A Ga atom (bonded to 4 O; to 5 O without the defect; 2.57 Å from the defect) at an O vacancy (charge 0; the missing O was bonded to 2 Ga and 2 Zn; nearest metals Ga at 1.2 Å, Zn at 1.8 Å, Zn at 1.9 Å, Ga at 2.6 Å and Ga at 2.9 Å) in amorphous InGaZnO4 of low density (5.53 g/cm³) was studied in HSE06 on r2SCAN geometries (remark: such values missed their lab check; a learned potential made the glass), where its ⁷¹Ga QCC (C_Q) equals 11.7 MHz.